DFT-r2SCAN run on Zn8Be8Ge15WN32 (112) surface [#81] finished: surface energy = 2.04 J/m²
r2SCAN+U run on MnMgGeO4 [#62] finished: density = 4.40 g/cm³, energy above competing phases = 4 meV/atom
a learned potential, in random cells that it relaxed and DFT didn't run on LuP2O2N3 [P21/c], pair: N O finished: ordering energy by a learned potential, in cells that it relaxed and DFT didn't = 261 meV per atom
DD-r2SCANH with spin-orbit coupling run on Cs2GeSb2 [#72] finished: theoretical band gap = 1.39 eV
r2SCAN+rVV10 for the defects, against the other code's G0W0 band edges run on L-antimony(III) oxyfluoride finished: p-type doping limit above G0W0's valence-band top = 1.94 eV, n-type doping limit below G0W0's conduction-band bottom = 1.79 eV
an optimally tuned hybrid (PBE-based) run on Rb12K12AgO6Cl11 [C2] finished: tuned share of exact exchange at short range = 25.3 %, spread of the Wannier function that it's tuned on = 1.60 Å²
DFT-r2SCAN run on BiRh3Mn2 [#129], H_{i} finished: binding energy of one added H atom = -0.31 eV, volume that one added H atom takes up = 4.8 Å³, change of the cell's net moment with one H atom added = 0.80 μB, net moment lost on adding one H atom = -0.80 μB
DFT-r2SCAN run on Co2Ag2Te5Se (101) surface [#59] finished: surface energy = 0.35 J/m²